Crystal; Space group; Theory; Remark; Mixing energy relative to Zn2SeTe and Zn2STe in the P3m1 structure [meV atom⁻¹]
Zn6SeS2Te3; P31m, trigonal; PBE0; doubtful: it includes the strain energy of another functional's geometry; -1.210
Zn6Se2STe3; P31m; r2SCAN+SOC; -; -1.363